Simulation summary

At the BEEF-vdW level, a (100) slab of CdCoOS (film thickness ~11 Å, plane indexed on the ordered lattice, Zn replacing the outermost Cd atoms) (remark: doubtful: the cells may differ in a second way, such as a distortion that only some of them made, so their differences needn't come from the stated change) shows a calculated E$_{gap}$ of 0.0 eV.
According to mBEEF, the (100) surface of Pt2Al [Pnma] (8.1 Å film) has a calculated E$_{gap}$ of 0.0 eV.
According to HSE06, the (11$\bar{2}$0) surface of hexagonal Mg$_2$PdAl [P6$_3$/mmc] (10.9 Å slab) has a calculated E$_{gap}$ of 0.0 eV.
At the GGA-PBEsol level, the (100) surface of tetragonal TaRuRhGa [I$\bar{4}$m2] (6.2 Å slab) shows a calculated E$_{gap}$ of 0.0 eV.
According to PBEsol+DMFT, the (001) surface of α-TeVO$_4$ [P2$_1$/c] (6.0 Å slab) has a calculated E$_{gap}$ of 1.1 eV.
According to HSE03, titanium(III) nitride has a calculated E$_{gap}$ of 0.0 eV. Experimentally, it has a band gap of 0 eV (rock-salt (B1), a metal, no gap).
At the GW (G₀W₀@r²SCAN) level, Rh2O3(II)-type gallium sesquioxide shows a calculated E$_{gap}$ of 4.6 eV. When Ga2O3 (C2/m) is measured, the band gap is 4.9 eV (bulk).
According to HSE06, a (010) slab of TlCdSb (slab thickness of about 10 Å) has a calculated E$_{gap}$ of 0.5 eV.
At the HSE06 level, the (101) surface of tetragonal Lu$_2$MoO$_6$ [I$\bar{4}$2m] (11.6 Å slab) shows a calculated E$_{gap}$ of 4.8 eV.
At the HISS level, the (11$\bar{2}$0) surface of rhombohedral TiCuAl$_2$ [R$\bar{3}$m] (7.1 Å slab) shows a calculated E$_{gap}$ of 0.0 eV.
According to HISS, the (110) surface of TiNb2Ru3 [P4/mmm] (8.6 Å film) has a calculated E$_{gap}$ of 0.0 eV.
According to HISS, the (10-10) surface of Mg2RhSi [P63/mmc] (7.2 Å film) has a calculated E$_{gap}$ of 0.0 eV.